Simulation summary

LAK ΔSCF on r2SCAN geometries predicts that the O atom (of those within 4 Å) whose 1s level changes most at an O vacancy (charge +2) in amorphous In-Ga-Zn oxide (In:Ga:Zn = 5:1:6) (remark: not checked against measurements; a learned potential made the glass; some sites aren't minima in HSE06; some sites include a lasting rearrangement of the glass) has a scatter (1σ) of the core-level O 1s binding-energy shift (over 28 sites) of 0.46 eV.
LAK ΔSCF on r2SCAN geometries gives a hydroxyl's O at interstitial H (charge +1) in amorphous phase of In-Ga-Zn-O with 2:2:1 cation stoichiometry (remark: a learned potential made the glass; some sites include a lasting rearrangement of the glass) a scatter (1σ) of the core-level O 1s binding-energy shift (over 33 sites) of 0.41 eV.
LAK ΔSCF on r2SCAN geometries gives a hydroxyl's O at an O vacancy holding two H (charge +2) in amorphous phase of In-Ga-Zn-O with 1:3:2 cation stoichiometry (remark: a learned potential made the glass; some sites include a lasting rearrangement of the glass) a scatter (1σ) of the core-level O 1s binding-energy shift (over 8 sites) of 0.56 eV.
r2SCAN ΔSCF predicts that the O atom (of those within 4 Å) whose 1s level changes most at an O vacancy (charge +2) in amorphous oxide of In and Ga in the atomic ratio 2:1 (remark: not checked against measurements; a learned potential made the glass; some sites aren't minima in HSE06; some sites include a lasting rearrangement of the glass) has a scatter (1σ) of the core-level O 1s binding-energy shift (over 35 sites) of 0.42 eV.
LAK ΔSCF on r2SCAN geometries predicts that a hydroxyl's O at interstitial H (charge -1; with two electrons trapped on metals) in amorphous oxide of In and Ga in the atomic ratio 3:1 (remark: a learned potential made the glass; most sites may ionize in a larger cell; some sites aren't minima in HSE06; some sites include a lasting rearrangement of the glass; most sites are probably less stable than at charge +1) has a scatter (1σ) of the core-level O 1s binding-energy shift (over 32 sites) of 0.46 eV.
r2SCAN ΔSCF predicts that the O atom (of those within 4 Å) whose 1s level changes most at an O vacancy (charge +2) in amorphous phase of In-Ga-Zn-O with 3:1:2 cation stoichiometry (remark: not checked against measurements; a learned potential made the glass; some sites aren't minima in HSE06; some sites include a lasting rearrangement of the glass) has a scatter (1σ) of the core-level O 1s binding-energy shift (over 29 sites) of 0.38 eV.
HSE06 ΔSCF on r2SCAN geometries predicts that the O atom (of those within 4 Å) whose 1s level changes most at interstitial H (charge -1) in amorphous Ga2O3 (remark: not checked against measurements; a learned potential made the glass; some sites aren't minima in HSE06; some sites include a lasting rearrangement of the glass; most sites probably have a lower form) has a scatter (1σ) of the core-level O 1s binding-energy shift (over 33 sites) of 0.49 eV.
r2SCAN ΔSCF predicts that a hydroxyl's O at an O vacancy holding two H (charge +2) in amorphous oxide of Ga and Zn in the atomic ratio 5:1 (remark: a learned potential made the glass) has a scatter (1σ) of the core-level O 1s binding-energy shift (over 8 sites) of 0.47 eV.